Computed values

According to MEAM (force field), FePd (space group P63/mmc) has a bulk modulus K of 173 GPa. According to PBEsol, Cs3Ba (space group Fm-3m) has a bulk modulus K of 3 GPa. According to PET-OMat-S (machine-learned potential), SnGe3Si8 (space group Cm) has a bulk modulus K of 74 GPa. At the PBEsol level, MgCdGe2As4 (space group I-4) shows a bulk modulus K of 60 GPa. At the SevenNet-l3i5 (machine-learned potential) level, Hf4ZrSc3Si4Ge4 (space group Cm) shows a bulk modulus K of 118 GPa. According to PET-OMat-S (machine-learned potential), Ir4Ni2Pd2Ge3Si5 (space group Pm) has a bulk modulus K of 166 GPa. According to MACE-MPA-0 (machine-learned potential), Au5CuSn6 (space group C2/m) has a bulk modulus K of 73 GPa. According to MACE-MPA-0 (machine-learned potential), Al (space group Fm-3m) has a bulk modulus K of 82 GPa. Measurements on it find a bulk modulus of 76 GPa (polycrystal, average value). At the LDA level, Cd2HgSeTe2 (space group P3m1) shows a bulk modulus K of 48 GPa. At the MACE-MPA-0+D3(BJ) (machine-learned potential) level, Al4As3PO16 (space group I-4) shows a bulk modulus K of 20 GPa. According to PET-OMat-S+D3(BJ) (machine-learned potential), TaReS4 (space group Pm) has a bulk modulus K of 65 GPa. According to MACE-MPA-0+D3(BJ) (machine-learned potential), YGa2Sc9N12 (space group C2/m) has a bulk modulus K of 208 GPa. At the r2SCAN level, Hf4CN3 (space group Pm-3m) shows a bulk modulus K of 275 GPa. According to PET-MAD-S 1.6 (machine-learned potential), AuAg9Bi2 (space group Cmmm) has a bulk modulus K of 88 GPa. According to PBEsol, ordered AlAs0.75P0.25 (space group P-43m) has a bulk modulus K of 76 GPa. At the PET-MAD-S 1.6 (machine-learned potential) level, La3Ag3AuSn4 (space group Cm) shows a bulk modulus K of 64 GPa. According to MACE-MPA-0 (machine-learned potential), IrRuSe4 (space group P21/c) has a bulk modulus K of 168 GPa. According to PBEsol, Sc3In5BAl3N12 (space group P31m) has a bulk modulus K of 160 GPa. At the SevenNet-0 (machine-learned potential) level, ordered InSb0.5P0.5 (space group P3m1) shows a bulk modulus K of 37 GPa. At the PET-OMat-S (machine-learned potential) level, CoAu (space group P4/mmm) shows a bulk modulus K of 152 GPa. At the PET-MAD-S 1.6 (machine-learned potential) level, Ti3PtSi4 (space group Pm) shows a bulk modulus K of 124 GPa. At the PET-OMAD-S (machine-learned potential) level, In3Ga2PAs4 (space group Imm2) shows a bulk modulus K of 59 GPa. At the MACE-MPA-0+D3(BJ) (machine-learned potential) level, In3Ga9TeSe2S9 (space group P31m) shows a bulk modulus K of 33 GPa. According to GFN1-xTB (tight binding), Ga2Al2As3Sb (space group Pmm2) has a bulk modulus K of 61 GPa. According to revPBE, ZB GaAs has a bulk modulus K of 52 GPa. Measurements on GaAs (F-43m) find a bulk modulus of 74.8 GPa (zincblende). According to GFN1-xTB (tight binding), NaAg2Cu3Cl6 (space group P31m) has a bulk modulus K of 41 GPa. At the PBEsol level, Ba2PtAuAs2 (space group P-6m2) shows a bulk modulus K of 68 GPa. At the SevenNet-0 (machine-learned potential) level, MoO3 (space group P4/nmm) shows a bulk modulus K of 85 GPa. At the PBE+D3(BJ) level, ordered GaTe0.5Se0.5 (space group P3m1) shows a bulk modulus K of 29 GPa. According to SevenNet-0 (machine-learned potential), ordered Sn0.0625Ge0.0625Si0.875 (space group R3) has a bulk modulus K of 64 GPa. At the GFN1-xTB (tight binding) level, Co6NiRuSi16 (space group Fm-3m) shows a bulk modulus K of 150 GPa. According to PBE, Sn4Si3Ge (space group Cm) has a bulk modulus K of 50 GPa.